Simulation summary

- tetragonal HfSiO₄ in I4₁md: PBE (remark: doubtful: it includes the strain energy of another functional's geometry) energy relative to the composition-weighted average of SiO₂ and HfO₂ in their P42/mnm forms 160.0 meV per atom